When Rb₂CoPdF₆ (#123) is calculated with r2SCAN linear response, mean field, the T_N^MFA (linear response) is 645 K.

When RaV₂F₆ (#194) (transition: Néel) is calculated with r2SCAN linear response, mean field, the T_N^MFA (linear response) is 785 K.

When NaNiH₃ (#221) is calculated with r2SCAN linear response, mean field, the T_N^MFA (linear response) is 1049 K.

We ran r2SCAN linear response, mean field on cubic perovskite rubidium manganese trichloride (transition: Néel) and found that its T_N^MFA (linear response) is 203 K.

When LiFeSe₂ (#122) is calculated with r2SCAN linear response, mean field, the T_N^MFA (linear response) is 1283 K.

When Tl₄Cu₂Fe₄O₉ (#2) (transition: Néel) is calculated with PBE+U linear response, mean field, the T_N^MFA (linear response) is 1164 K.

When AgAs₂O₆ (#12) (transition: Néel) is calculated with r2SCAN linear response, the T_N^MFA (linear response) is 133 K, the Weiss temperature from linear-response exchange parameters is -93 K, the magnon bandwidth from linear-response theory is 96 meV and the magnon velocity from linear response is 63.1 km/s.